DFT results

GGA-PBEsol gives TaCo [Pm3̄m] (remark: not the ground state; doubtful) a magnetic moment of 0.7 μB/atom.
GGA-PBEsol predicts that Mn₆SnGe [P4/mmm] (remark: not the ground state) has a magnetic moment of 1.6 μB/atom.
GGA-PBE gives Sm₂YCdZn₄ [R3̄m] (-2% uniaxial deformation along [0001]) a magnetic moment of 1.5 μB/atom.
r2SCAN meta-GGA gives Pb₂RuNbO₆ [I4/m] a magnetic moment of 0.1 μB/atom.
DFT-LDA predicts that Fe₄Co₅Pt [Cmmm] (-0.5% uniaxial deformation along [001]) has a magnetic moment of 1.9 μB/atom.
PBE+U gives La₃PbVO₈ [Cmcm] a magnetic moment of 0.0 μB/atom.
RPBE predicts that Mn₂SSe [C222] (under +3.38% shear between [001] and [100]) has a magnetic moment of 0.0 μB/atom.
DFT-LDA predicts that SrCaZrVO₆ [Pmmm] has a magnetic moment of 0.1 μB/atom.
r2SCAN meta-GGA gives Li₃VO₃ [Fmm2] a magnetic moment of 0.1 μB/atom.
r2SCAN meta-GGA predicts that CaCu5-type LaNi₅ [P6/mmm] (-1% equibiaxial strain in (0001)) has a magnetic moment of 0.3 μB/atom.
PBE+U predicts that MnNi7O12 [Im-3] has a magnetic moment of 0.6 μB/atom.
GGA-PBEsol predicts that Cr₃Hf₃C₄ [P3̄m1] (at 5 GPa) has a magnetic moment of 0.4 μB/atom.